* HfZrO4 (P-4m2), under uniaxial strain of +2.4% in the [001] direction: PBEsol static k value 72.8; vs expt.: Hf0.5Zr0.5O2 (alloy, Pca21): static permittivity = 33.66 (at 100 kHz, 12 nm ALD ferroelectric film between TiN electrodes, annealed at 500 °C, from butterfly-shaped voltage sweep, capacitance-voltage)
* Ba2HfZrO6 (P4/mmm), at a pressure of 1.5 GPa: PBEsol static k value 51.0